{"compound": "amorphous InGaZnO4 (cooled at 3 K/ps)", "system": "O atom (bonded to 2 In and 2 Zn; 3.48 Å from the defect) at interstitial H (charge -1; as H on metal; nearest metals Zn at 1.8 Å, In at 1.9 Å, Zn at 2.5 Å, In at 3.4 Å and Zn at 3.5 Å)", "method": "r2SCAN", "remark": "not checked against measurements; a learned potential made the glass; usually not the lowest form at this charge; includes a lasting rearrangement of the glass; without the cell's charged background, about 0.2 eV higher per unit of positive charge; with the core hole its sign may differ", "initial-state O 1s binding-energy shift (relative to its element's mean in the defect-free film) [eV]": 0.15, "initial-state O 1s binding-energy shift (relative to the same atom without the defect) [eV]": 0.20}
{"compound": "otherwise H-terminated Si(110)", "system": "reaction SiH3CH3(g) → SiH3* + CH3* (dissociative adsorption) at two top atoms that surface each other across a trough (bare Si and bare Si), 1.25 nm² supercell", "method": "rev-vdW-DF2//r2SCAN+rVV10", "remark": "r2SCAN+rVV10 missed its lab check on barriers", "activation barrier (from the adsorbed state) [eV]": 0.50, "transition-state energy (relative to the separated reactants) [eV]": 0.25, "reverse barrier [eV]": 2.46, "overall barrier (largest rise from any state to a later one) [eV]": 0.50}
{"compound": "hexagonal Ti2AlC (titanium aluminum carbide)", "space_group": "P63/mmc, #194", "system": "H_i center, another low-lying interstitial site, H adjacent to 3 Ti, 3 Al and 1 C, closest Ti site of the pristine host 2.07 Å away", "method": "RPBE on rescaled r2SCAN geometries", "remark": "not checked against measurements", "relative energy (above r2SCAN's most stable site, which has H next to 1 Al and 3 Ti; without zero-point energy) [eV]": 0.15}
{"compound": "Sb_3/α-cristobalite SiO2(101), F coverage 4.9 per nm²", "system": "adsorption only, no surface reaction", "method": "rev-vdW-DF2", "remark": "the same calculation in r2SCAN+rVV10 missed its lab check", "energy of the heaped or upright form less the flat-lying form [eV]": 0.03}